| Formula | Symmetry | Case | Functional | Remark | Net spin moment of the cell [μB] | Largest spin moment on one atom [μB] |
|---|---|---|---|---|---|---|
| GaIn7P5As3 | P3m1 | neutral phosphorus vacancy (V_P) (site 3 of 5), 48-atom cell | LDA | doubtful | 0.000 | 0.000 |
| CaSrBa2Se4 | P2/m | arsenic-on-selenium substitution (As_Se) (next to 3 Ba, 2 Ca and 1 Sr), 1 in 24 | r2SCAN+D3(BJ)-ATM | - | 1 | 0.598 |